We ran rev-vdW-DF2 on an ordered monolayer of the carboxylic acid C11H5F17O2 (R-COOH → RCOO* + ½ H2, R = 1H,1H,2H,2H-perfluorodecyl) on bare (100)-oriented copper surface (coverage 2.25 molecules nm⁻², 1 per surface cell) (remark: this kind of calculation missed its lab check) and found that its monolayer height, measured from the uncoated surface's highest atom to the molecules' highest atom with H omitted is 10.8 angstrom.